First-principles data

With rVV10, we obtain for CuSnO3 (No. 51) a calculated E_gap of 0.00 eV.

Calculations on CdHgZnTe3 (No. 44) with TASK yield a CBM effective mass of 0.09 mₑ.

With rev-vdW-DF2, we obtain for ordered Si0.5Ge0.5 (No. 45) an average DOS within approximately ±0.2 eV of the Fermi level of 0.162 states/eV per atom.

Calculations on Mo4SnGeC2 (No. 187) (using the Mo4AlGeC2 cell parameters) with optPBE-vdW yield a calculated E_gap of 0.00 eV.